Calculations on Cs2Cu2MgBr6 in C2/m with r2SCAN+rVV10 yield a ΔE$_f$ of -1.33 eV/atom.
With DFT (r2SCAN), we obtain for Sr$_2$Ti$_2$SbAsOF$_2$ in I4mm, #107 a per-atom electron population of the occupied As(4s) states of 1.7, an arsenic 4s band centre (filled states only, valence band top at zero) of -10.81 eV, a per-atom electron population of the occupied As(4p) states of 4.3, an arsenic 4p band centre (filled states only, valence band top at zero) of -2.56 eV, a per-atom electron population of the occupied O(2p) states of 4.9 and an oxygen 2p band centre (filled states only, valence band top at zero) of -6.10 eV.